crystal; space group; system; method; remark; result
orthorhombic zirconium tungstate phosphate; -; Nb_Zr, under the most favorable growth conditions for the defect; r²SCAN with HSE06 band edges; further charges may be stable; "formation energy with Fermi level at valence band top (charge +1) -2.81 eV; formation energy with Fermi level at valence band top (charge 0) 1.06 eV"
Bi₂Sr₂O₇; Imma; Srᵢ, in equilibrium with the host's decomposition products; r²SCAN with HSE06 band edges; further charges may be stable; "formation energy with Fermi level at valence band top (charge +2) -0.31 eV; formation energy with Fermi level at valence band top (charge +1) 1.31 eV"
zinc metavanadate; Pbcn; Cl_O, 8d (0.08, 0.12, 0.6), at the defect's most favourable chemical potentials; r²SCAN with HSE06 band edges; further charges may be stable; formation energy with Fermi level at valence band top (charge +1) -0.46 eV
dibismuth trimolybdenum dodecaoxide; P2₁/c; Sn_Bi, 4e site, x = 0.09, y = 0.13, z = 0.42, in the growth limit that most favours the defect; r²SCAN with HSE06 band edges; -; formation energy with Fermi level at valence band top (charge +1) -0.46 eV
HfO2; Pca21; Co on Hf's site, in the growth that favours it most; r²SCAN with HSE06 band edges; -; "formation energy with Fermi level at valence band top (charge +3) 0.52 eV; formation energy with Fermi level at valence band top (charge +2) 0.64 eV; formation energy with Fermi level at valence band top (charge +1) 1.43 eV; formation energy with Fermi level at valence band top (charge 0) 2.56 eV; formation energy with Fermi level at valence band top (charge -1) 4.07 eV; formation energy with Fermi level at valence band top (charge -2) 6.46 eV"
C₂H₉BKN; P2₁/c; Si_N, in equilibrium with the host's decomposition products; r²SCAN+rVV10 with HSE06 band edges; -; formation energy with Fermi level at valence band top (charge +1) 0.02 eV
ordered Mg₀.₇₅Hg₀.₂₅O; Cmmm; Mg_Hg, in equilibrium with the host's decomposition products; r²SCAN with HSE06 band edges; Its formation energy is below zero at every Fermi level, so either the crystal takes up this defect in bulk, or a competing phase that would limit it isn't listed; formation energy with Fermi level at valence band top (charge 0) -0.90 eV
barium magnesium disilicate; C2/c; Mg_Ba, under the most favorable growth conditions for the defect; r²SCAN with HSE06 band edges; -; formation energy with Fermi level at valence band top (charge +1) 0.71 eV
MgCoBO4; Pnma; Li on Mg's site, in the growth that favours it most; r²SCAN with HSE06 band edges; -; formation energy with Fermi level at valence band top (charge 0) 1.19 eV
BaY4Si5O17; P21/m; Y on Ba's site, in the growth that favours it most; r²SCAN with HSE06 band edges; -; "formation energy with Fermi level at valence band top (charge +1) -3.09 eV; formation energy with Fermi level at valence band top (charge 0) 2.66 eV; formation energy with Fermi level at valence band top (charge -1) 8.89 eV"
GaNbO4; C2/m; Ga on Nb's site, in the growth that favours it most; r²SCAN with HSE06 band edges; -; "formation energy with Fermi level at valence band top (charge +2) 1.14 eV; formation energy with Fermi level at valence band top (charge +1) 2.01 eV; formation energy with Fermi level at valence band top (charge -1) 5.39 eV; formation energy with Fermi level at valence band top (charge -2) 7.72 eV"
aluminum orthovanadate; P1̄; Oᵢ, under the most favorable growth conditions for the defect; r²SCAN with HSE06 band edges; -; formation energy with Fermi level at valence band top (charge +3) 0.52 eV
Sc₃YO₆; Ia3̄; Mn_Sc, under the most favorable growth conditions for the defect; r²SCAN with HSE06 band edges; further charges may be stable; "formation energy with Fermi level at valence band top (charge +1) -1.31 eV; formation energy with Fermi level at valence band top (charge 0) 0.88 eV"
beta-K2SO4-type barium orthosilicate; -; C_O, growth environment most conducive to this defect, lattice site 4c (0.49, 0.25, 0.58); r²SCAN with HSE06 band edges; -; "formation energy with Fermi level at valence band top (charge +4) -5.98 eV; formation energy with Fermi level at valence band top (charge +3) -3.81 eV; formation energy with Fermi level at valence band top (charge +1) 0.47 eV"
BaZn₂P₂O₈; P2₁/c; La_Ba, under the most favorable growth conditions for the defect; r²SCAN with HSE06 band edges; further charges may be stable; formation energy with Fermi level at valence band top (charge +1) -2.84 eV
YVO4; Cmcm; Si on V's site, in the growth that favours it most; r²SCAN with HSE06 band edges; further charges may be stable; "formation energy with Fermi level at valence band top (charge 0) 2.44 eV; formation energy with Fermi level at valence band top (charge -1) 3.65 eV"
chalcopyrite GaAlAs2; I-42d; interstitial Al, in the growth that favours it most; r²SCAN with HSE06 band edges; further charges may be stable; formation energy with Fermi level at valence band top (charge +1) 1.60 eV
Ruddlesden-Popper ZrBa₂O₄; I4/mmm; Baᵢ, under the most favorable growth conditions for the defect; r²SCAN with HSE06 band edges; further charges may be stable; formation energy with Fermi level at valence band top (charge +2) -3.42 eV
ZrBaN₂; P4/nmm; Nᵢ, under the most favorable growth conditions for the defect; r²SCAN with HSE06 band edges; further charges may be stable; "formation energy with Fermi level at valence band top (charge +3) 1.04 eV; formation energy with Fermi level at valence band top (charge +2) 1.08 eV; formation energy with Fermi level at valence band top (charge +1) 1.28 eV"
BaGeSi₃O₉; P6̄c2; Al_Si, under the most favorable growth conditions for the defect; r²SCAN with HSE06 band edges; further charges may be stable; formation energy with Fermi level at valence band top (charge +1) 2.71 eV
ZnInGaO4; R3m; K on Zn's site, in the growth that favours it most; r²SCAN with HSE06 band edges; further charges may be stable; "formation energy with Fermi level at valence band top (charge +1) 4.05 eV; formation energy with Fermi level at valence band top (charge 0) 3.54 eV; formation energy with Fermi level at valence band top (charge -1) 4.54 eV"
orthorhombic indium vanadate; -; Oᵢ, under the most favorable growth conditions for the defect; r²SCAN with HSE06 band edges; -; formation energy with Fermi level at valence band top (charge +2) 0.89 eV
ordered Hf₀.₅Zr₀.₅O₂; P2₁; Hf_Zr, under the most favorable growth conditions for the defect; r²SCAN with HSE06 band edges; further charges may be stable; formation energy with Fermi level at valence band top (charge 0) 0.01 eV
calcium diselenite; Pbca; C_O, growth environment most conducive to this defect, lattice site 8c (0.21, 0.21, 0.01); r²SCAN with HSE06 band edges; further charges may be stable; formation energy with Fermi level at valence band top (charge +3) 1.52 eV
As₂TeSe₂; C2/m; Te_As, 4i site at (0.12, 0, 0.43), under the growth conditions most favorable for the defect; r²SCAN+rVV10 with HSE06 band edges; -; "formation energy with Fermi level at valence band top (charge +1) 0.06 eV; formation energy with Fermi level at valence band top (charge 0) 0.84 eV; formation energy with Fermi level at valence band top (charge -1) 1.30 eV"
BaV8O21; P-1; La on Ba's site, in the growth that favours it most; r²SCAN with HSE06 band edges; further charges may be stable; "formation energy with Fermi level at valence band top (charge +1) -1.07 eV; formation energy with Fermi level at valence band top (charge 0) 1.30 eV"
barium copper sulfur fluoride; P4/nmm; Mn_Cu, under the most favorable growth conditions for the defect; r²SCAN with HSE06 band edges; -; formation energy with Fermi level at valence band top (charge +1) -0.30 eV
K2NiF4-type C2S; -; Siᵢ, under the most favorable growth conditions for the defect; r²SCAN with HSE06 band edges; -; "formation energy with Fermi level at valence band top (charge +3) -1.71 eV; formation energy with Fermi level at valence band top (charge +2) 1.09 eV"
LiNbO3-type zinc metastannate; R3c; Cr_Sn, under the most favorable growth conditions for the defect; r²SCAN with HSE06 band edges; -; "formation energy with Fermi level at valence band top (charge +1) -0.28 eV; formation energy with Fermi level at valence band top (charge 0) 1.20 eV"
La₅O₂NS₄; C2/m; C_N, under the most favorable growth conditions for the defect; r²SCAN with HSE06 band edges; further charges may be stable; formation energy with Fermi level at valence band top (charge +3) -2.31 eV
CaB₂C₂; I4/mcm; Gd_Ca, under the most favorable growth conditions for the defect; r²SCAN with HSE06 band edges; "further charges may be stable; Its formation energy is below zero at every Fermi level, so either the crystal takes up this defect in bulk, or a competing phase that would limit it isn't listed"; "formation energy with Fermi level at valence band top (charge +1) -1.10 eV; formation energy with Fermi level at valence band top (charge 0) -0.13 eV"
WSrBa₂O₆; R3̄; N_O, under the most favorable growth conditions for the defect; r²SCAN with HSE06 band edges; -; formation energy with Fermi level at valence band top (charge +1) -0.17 eV